First-principles data

Task: estimate the CCSD(T)//ωB97X-D3(BJ) result for the ligand redistribution RuH₂(O)F₂(g) + SiH₄(g) → RuH₃(O)F(g) + SiH₃F(g) (remark: not checked against measurements; a species has a lower, rearranged form).
Answer: heat of reaction ΔH at 298 K -160.4 kJ mol⁻¹

Task: estimate the hybrid DFT (HSE06) result for a germanium vacancy close to the interface between SiO₂ and Si₀.₅Ge₀.₅(001) strained to the Si lattice constant (9.0 Å from interface 2 on the Si₀.₅Ge₀.₅ side, at a site with 2 Ge and 2 Si nearest neighbours) (remark: one site in one model).
Answer: total spin magnetic moment (q = +1) 1 μB, shortest distance between neighbouring atoms across the vacancy, Si-Ge, charge state +1 3.19 Å and Hirshfeld spin population of the most spin-polarized atom, Si, charge state +1 0.45 μB

Task: estimate the DFT (PBEsol) result for Cr at the Σ13 (510)[001] symmetric tilt grain boundary in bcc Mo (one solute atom per 0.76 nm²) (remark: the same calculation in r2SCAN missed its lab check).
Answer: E_seg,min (from a bulk Mo substitutional site, negative if bound) -0.47 eV

Q: What does hybrid DFT (HSE06) give for V_Al–Zr_Al in wurtzite aluminium nitride (P6₃mc, hexagonal) (charge 0, spin 1, about Cs symmetry, nucleus: Al with 4 N at 1.87 to 1.89 Å, 1.89 Å from the atom with the most spin, mean of 2 alike) (remark: the isotropic part lacks core polarization)?
A: The ²⁷Al principal hyperfine constant Aii (smallest in magnitude) is -11.6 MHz, the intermediate-magnitude principal component of A(²⁷Al) is -13.3 MHz and the principal ²⁷Al hyperfine coupling of largest magnitude is -13.7 MHz.